Simulation summary

## cubic YPt3(110) deposited on cubic InSb(110)
r²SCAN+rVV10 results
shortest interfacial contact distance: 2.54 angstrom
interfacial dipole: 0.56 eV

## tetragonal Pt2Si(100) deposited on tetragonal Ba2ZnN2(001)
r²SCAN+rVV10 results
shortest interfacial contact distance: 3.28 angstrom
interfacial dipole: 3.62 eV

## cubic Ge(111) deposited on cubic Si(111)
r²SCAN+rVV10 results
shortest interfacial contact distance: 2.39 angstrom

## P4/nmm ZrSiSe(001) on Fm-3m NiO(100)
r²SCAN+rVV10 results
shortest interfacial contact distance: 3.01 angstrom
interfacial dipole: 0.22 eV